| formula | symmetry | system | functional | remark | work function Φ [eV] |
|---|---|---|---|---|---|
| orthorhombic Ca<sub>2</sub>Ir<sub>2</sub>Ni(100) slab | Immm | film thickness 8.7 Å | r²SCAN | - | 3.2 |
| NbMoS3Se | Pm | sheet, 2 layers | TM | doubtful | 5.9 |
| tetragonal Y<sub>3</sub>Pt<sub>2</sub>Ni(110) slab | P4/mmm | film thickness 12.1 Å | SG4 | - | 3.2 |
| hexagonal CaPtSn(10-10) slab | P-62m | film thickness 12.7 Å | HSE | - | 3.0 |
| tetragonal Nb<sub>3</sub>W<sub>4</sub>Mo(110) slab | P4mm | film thickness 6.7 Å | r²SCAN+D3(BJ)-ATM+SOC | - | 4.7 |
| AgZn2Ga | R3m | (11-20) surface, 4.4 Å film | HSE | - | 4.3 |
| LaAg2Zn | R-3m | (10-10) surface, 7.9 Å film | GGA-PBEsol | doubtful: the cells may differ in a second way, such as a distortion that only some of them made, so their differences needn't come from the stated change | 3.4 |
| cubic CrIr<sub>3</sub>(111) slab | Pm-3m | film thickness 6.5 Å | HSE | doubtful | 5.0 |